Calculated properties

| compound | system | method | remark | lattice thermal conductivity κL at 200 K [W/(m K)] | lattice thermal conductivity κL at 400 K [W/(m K)] | lattice thermal conductivity κL at 600 K [W/(m K)] |
|---|---|---|---|---|---|---|
| zinc-blende GeSi | In atom occupying a Si lattice site, ordered structure, -1 charge state, defect concentration 1×10²⁰ cm⁻³, electron-phonon scattering neglected | r²SCAN + T-matrix and Boltzmann transport | this method missed its lab check on dopants that give free carriers; the real, disordered material conducts heat much less well | 65.7 | 38.4 | 28.8 |
| beta-gallia | Se atom occupying an O lattice site, orientation-averaged, 1×10²⁰ cm⁻³ neutral defects on three-coordinate oxygen sites bonded to two octahedral gallium atoms | PBEsol (partly with r²SCAN force constants) + T-matrix and Boltzmann transport | the same calculation in r2SCAN missed its lab check | 23.1 | 11.0 | 7.36 |